DFT results

## (0001) Ta2ZnB surface (No. 194)
r2SCAN meta-GGA results
γ_surf: 1.69 J m-2

## BaSn3 (P63/mmc), (10-10) surface
r2SCAN meta-GGA results
γ_surf: 0.41 J m-2

## (221) Cr3Si-type Nb3Sb surface
r2SCAN meta-GGA results
γ_surf: 2.15 J m-2

## (11-1) ZnAl2Se2S2 surface (No. 5)
r²SCAN+rVV10 results
remark: may be polar
γ_surf: 0.72 J m-2

## (010) HfZr3N surface (No. 31)
r2SCAN meta-GGA results
γ_surf: 1.78 J m-2

## ScAl2Si (P4/mmm), (001) surface
r2SCAN meta-GGA results
γ_surf: 1.08 J m-2

## (001) Na4CuTeO6 surface (No. 13)
r2SCAN meta-GGA results
γ_surf: 0.76 J m-2

## (101) Ag2HgGeSe4 surface (No. 82)
r²SCAN+rVV10 results
γ_surf: 0.37 J m-2

## CoS2 (Pa-3), (110) surface
r2SCAN meta-GGA results
γ_surf: 0.93 J m-2

## (001) ordered Zr0.5Ti0.5Se2 surface (No. 10)
optB86b-vdW results
γ_surf: 0.21 J m-2

## (20-21) LiTi2Ir3 surface (No. 164)
r2SCAN meta-GGA results
γ_surf: 2.80 J m-2

## Al2SbP (P-4m2), (113) surface
r²SCAN+rVV10 results
γ_surf: 0.90 J m-2

## Pt2Cu (Pnma), (001) surface
r2SCAN meta-GGA results
γ_surf: 1.73 J m-2

## As4Se4 (P21/c), (011) surface
r²SCAN+rVV10 results
γ_surf: 0.19 J m-2

## MgNbFe4 (F-43m), (100) surface
r2SCAN meta-GGA results
γ_surf: 2.21 J m-2

## (0001) Fe3GaSi2 surface (No. 191)
r2SCAN meta-GGA results
γ_surf: 2.04 J m-2